Crystal	Space group	Case	Method	Remark	Isotropic ⁵⁷Fe hyperfine coupling constant A_iso [MHz]	b(⁵⁷Fe) in A∥ = a + 2b [MHz]
ZnGaInO4	#10	iron replacing gallium (FeGa), Ga and Zn ordered in rows, charge 0, spin 5/2, about Cs symmetry, nucleus: Fe with 5 O at 1.89 to 2.17 Å, part of the defect and with the most spin	HSE06	transition-metal guests' couplings missed their lab check; the orbital term is left out, and may be large	-19.7	0.10